First-principles data

compound  case  theory  remark  log10 k_des(200 °C) in s⁻¹  log10 k_des(300 °C) in s⁻¹  log10 k_des(400 °C) in s⁻¹
Si2Cl6 adspecies on the Si-terminated (011) surface of IrSi (cell axes b < a < c)  -  detailed balance with unit sticking on rev-vdW-DF2  this method missed its lab check on binding energies  11.6  12.4  13.0
CF3CHO/Rh(211) adsorption system  -  detailed balance with unit sticking on r²SCAN+rVV10//rev-vdW-DF2  the same calculation in rev-vdW-DF2 missed its lab check on binding energies; the slab's lower magnetic state isn't used  -1.7  1.6  3.9
Si3H8 bound to the silicon-terminated (10-11) face of hexagonal-phase MoSi2  -  detailed balance with unit sticking on optB88-vdW//rev-vdW-DF2  the same calculation in rev-vdW-DF2 missed its lab check on binding energies  10.1  11.1  11.8
CH3NH2 adsorbed on Al-terminated θ-CuAl2(001)  -  detailed balance with unit sticking on RPBE//rev-vdW-DF2  the same calculation in rev-vdW-DF2 missed its lab check on binding energies  10.7  11.6  12.3
HCHO on Ni-terminated δ-Ni2Si(100), indexed with b < a < c  -  detailed balance with unit sticking on r²SCAN+rVV10//rev-vdW-DF2  the same calculation in rev-vdW-DF2 missed its lab check on binding energies  3.8  6.0  7.6
NO adsorbed on the (10-12) facet of TaSi2 with Si as the terminating layer  -  detailed balance with unit sticking on r²SCAN+rVV10//rev-vdW-DF2  the same calculation in rev-vdW-DF2 missed its lab check on binding energies; the surface itself rearranges  -13.3  -8.1  -4.4
TaCp(CO)4 adsorbed on Al-terminated Al3Ta(110)  -  detailed balance with unit sticking on optB88-vdW//rev-vdW-DF2  the same calculation in rev-vdW-DF2 missed its lab check on binding energies  9.3  10.9  12.0
HCl adsorbed on Mo(110)  -  detailed balance with unit sticking on r²SCAN+rVV10//rev-vdW-DF2  the same calculation in rev-vdW-DF2 missed its lab check on binding energies; some starts fell apart, so it may be short-lived  9.8  10.4  10.9
I2 on Al-terminated gamma-TiAl(110)  -  detailed balance with unit sticking on RPBE//rev-vdW-DF2  the same calculation in rev-vdW-DF2 missed its lab check on binding energies  6.4  7.9  8.9
Al(C2H5)2(acac) adsorbed on Al-terminated RuAl(100)  acac: acetylacetonate  detailed balance with unit sticking on optB88-vdW//rev-vdW-DF2  the same calculation in rev-vdW-DF2 missed its lab check on binding energies  -9.9  -4.6  -0.8
HCN/Ni(111) adsorption system  -  detailed balance with unit sticking on rev-vdW-DF2  this method missed its lab check on binding energies  -0.9  2.2  4.3
I adatom on Si-terminated PtSi(011) (b < a < c setting)  -  detailed balance with unit sticking on rev-vdW-DF2  this method missed its lab check on binding energies  -14.6  -9.6  -6.1